Computed values

Calculations on monoclinic LiMnAlH₆ (P2₁/c) with r2SCAN yield a valence-band separation Ev1 − Ev2 within the VBM spin channel of 0.00 eV.
With r2SCAN+rVV10, we obtain for rhombohedral CsGdTe₂ (R3̄m) a valence-band separation Ev1 − Ev2 within the VBM spin channel of 0.00 eV.
Calculations on FePO4 (Pna21) with r2SCAN+U yield a valence-band separation Ev1 − Ev2 within the VBM spin channel of 0.00 eV.
With r2SCAN+U, we obtain for KMo(BO3)2 (R-3) a valence-band separation Ev1 − Ev2 within the VBM spin channel of 1.37 eV.